DFT results

Q: What does HSE06 (relaxed in HSE06) give for H_O in a-InGaZnO4 (cooling rate 270 K/ps) (averaged over sites) (remark: a learned potential made the glass; not checked against measurements; the RPA puts such levels lower in energy; leaves out sites that trap nothing, so probably too deep for the whole film; some of its traps are shallow in r2SCAN, and may ionise in a larger cell)?
A: The transition level below conduction band (+1/-1) is -0.54 eV and the transition level below conduction band (+1/-1, after any downhill hop at each charge) is -0.67 eV.